DFT results

HSE06 predicts that Ca on La's site next to Sr on La's site in rhombohedral LaAlO3 (R-3c) (remark: the host may rearrange around Ca_La–Sr_La(0)) has a pairing energy (energy released on pairing) for (Ca(La)-Sr(La))^0 from Ca(La)^0 + Sr(La)^0 of 0.62 eV.
r²SCAN gives a H(i)-F(i) pair in diamond cubic silicon (Fd-3m) a pairing energy (energy released on pairing) for (F(i)-H(i))^0 from F(i)^1+ + H(i)^1- of 1.73 eV.
HSE06 predicts that a N(O)-F(O) pair in α-quartz silica (P3_221) has a pairing energy (energy released on pairing) for EF at the VBM of -0.70 eV.
PBE0 predicts that F on O's site next to P on Ge's site in alpha-quartz GeO2 (P3121) (remark: F_O–P_Ge(0) has rearranged away from the named sites) has a pairing energy (energy released on pairing) for (F(O)-P(Ge))^0 from F(O)^1- + P(Ge)^1+ of 0.52 eV.
HSE06 gives an In(Ge)-Ga(Ge) pair in germanium-I a pairing energy (energy released on pairing) for EF at the VBM of -0.07 eV, a pairing energy (energy released on pairing) for EF at midgap of -0.58 eV, a pairing energy (energy released on pairing) for EF at the CBM of -0.59 eV and a pairing energy (energy released on pairing) for neutral defects of -0.07 eV.
HSE06 gives a B(C)-Al(Si) pair in 4H-silicon carbide a pairing energy (energy released on pairing) for (Al(Si)-B(C))^4+ from Al(Si)^0 + B(C)^1+ + 3 h⁺ of 1.29 eV, a pairing energy (energy released on pairing) for (Al(Si)-B(C))^0 from Al(Si)^0 + B(C)^0 of 1.06 eV, a pairing energy (energy released on pairing) for (Al(Si)-B(C))^1- from Al(Si)^1- + B(C)^0 of 0.29 eV and a pairing energy (energy released on pairing) for (Al(Si)-B(C))^2- from Al(Si)^1- + B(C)^1- of -1.02 eV.
r²SCAN predicts that As on C's site next to P on C's site in C (Fd-3m) (remark: As_C–P_C(0) is lower with its parts further apart) has a pairing energy (energy released on pairing) for (As(C)-P(C))^0 from As(C)^0 + P(C)^0 of -0.07 eV.
HSE06 gives a H(i)-Ti(Mo) pair in molybdenite (molybdenum disulphide) (P6_3/mmc) a pairing energy (energy released on pairing) for EF at the VBM of 0.58 eV, a pairing energy (energy released on pairing) for EF at midgap of 1.14 eV and a pairing energy (energy released on pairing) for EF at the CBM of 0.53 eV.